Simulation summary

[AM05] hafnium oxide (HfO2) (P4_2/nmc), (100) slab, 5.4 Å film: conduction band minimum below the vacuum level = 1.77 eV; vs observed: HfO2 (phase not stated): electron affinity 2.5 eV
[DFT-PBEsol] (11-20) ordered LiAgCl1.5Br0.5 surface (R3m), 3.8 Å film: conduction band minimum below the vacuum level = 3.39 eV